Task: estimate the r2SCAN+U result for LiV₃O₆ in No. 146 (remark: without LO-TO splitting).
Answer: highest zone-center phonon 702 cm-1

Task: estimate the r²SCAN result for Gd2SiO5 in P21/c (remark: without LO-TO splitting).
Answer: highest zone-center phonon 1028 cm-1

Q: What does r2SCAN+U give for Ni2V2O7 in P21/c (remark: without LO-TO splitting)?
A: The highest zone-center phonon is 972 cm-1.

Q: What does r2SCAN+rVV10 give for CuInSnSe₄ in No. 82 (remark: without LO-TO splitting)?
A: The highest zone-center phonon is 229 cm-1.

Task: estimate the r²SCAN result for In₂AlN₃ in No. 36 (remark: without LO-TO splitting).
Answer: highest zone-center phonon 696 cm-1

Q: What does r²SCAN give for orthorhombic barium indate (remark: without LO-TO splitting)?
A: The highest zone-center phonon is 643 cm-1.

Q: What does r2SCANh give for LaSiBO5 in P31 (remark: without LO-TO splitting)?
A: The highest zone-center phonon is 1158 cm-1.

Q: What does r2SCANh give for MgTe2O5 in Pbcn (remark: without LO-TO splitting)?
A: The highest zone-center phonon is 833 cm-1.

Q: What does r2SCAN+U give for Sr₂GdCu₂NbO₈ in No. 140 (remark: without LO-TO splitting)?
A: The highest zone-center phonon is 856 cm-1.

Q: What does r²SCAN give for spinel manganese gallate (remark: without LO-TO splitting)?
A: The highest zone-center phonon is 700 cm-1.

Q: What does HSEsol give for Ba₃SeO₆ in No. 148 (remark: without LO-TO splitting)?
A: The highest zone-center phonon is 745 cm-1.

Task: estimate the r2SCAN+U result for Cr₅O₁₂ in No. 60 (remark: without LO-TO splitting).
Answer: highest zone-center phonon 1102 cm-1